Q: What does MS2 give for TiPtSi (space group Pnma)?
A: The calculated E_LUMO − E_HOMO is 0.000 eV.

Q: What does SG4 give for CuInTe2 (space group I-42d)?
A: The calculated E_LUMO − E_HOMO is 0.105 eV.